| formula | case | theory | remark | solute-induced change in the work of separation per solute atom in the Rice-Wang model, lowest-energy site on either fracture surface (negative = embrittling) [eV] |
|---|---|---|---|---|
| Co segregated at the Σ7 (321)[-111] symmetric tilt grain boundary in fcc Ir | one segregated atom for every 0.83 nm² of boundary | DFT (PBEsol) | only its sign in r2SCAN was checked against measurements | -0.50 |